DFT results

Ag2Cr3TaS8 (space group R-3m) was studied in r2SCAN shifted to the HSE06 gap, where its n_⊥c (λ = 589 nm) equals 3.37 and its refractive index along the c axis at 589 nm equals 3.40.
Within r2SCAN+rVV10 shifted to the HSE06 gap, rhombohedral cesium holmium indium bromide CsHoIn2Br6 (space group R3) is found to have a n_⊥c (λ = 589 nm) of 2.07 and a refractive index along the c axis at 589 nm of 2.03.
monoclinic lithium copper chloride LiCuCl4 (space group P21/c) was studied in r2SCAN+rVV10 shifted to the HSE06 gap, where its b-axis refractive index at 589 nm equals 3.07, its n(589 nm, E ⊥ ab) equals 3.69 and its refractive index for 589 nm light polarised parallel to the a-axis equals 4.11.
Within r2SCAN+rVV10 shifted to the HSE06 gap, trigonal NaKTeCl6 (space group P312) is found to have a n_⊥c (λ = 589 nm) of 2.01 and a refractive index along the c axis at 589 nm of 1.99.